## LaMoO3 in Pnma, temperature: 300
r²SCAN+U results
remark: without scattering by spins
lattice thermal conductivity along the most conductive direction at room temperature (BTE, r2SCAN+U): 5.37 W/m-K
κ<sub>l</sub>,avg (300 K, isotopically pure, BTE, r²SCAN+U): 5.26 W/m-K
lattice thermal conductivity along the a axis at room temperature from the Boltzmann transport equation with r2SCAN+U: 5.28 W/m-K
b-axis κ<sub>L</sub> at room temperature from the phonon BTE with r2SCAN+U: 4.98 W/m-K
c-axis lattice thermal conductivity at room temperature from the Boltzmann transport equation with r2SCAN+U: 5.37 W/m-K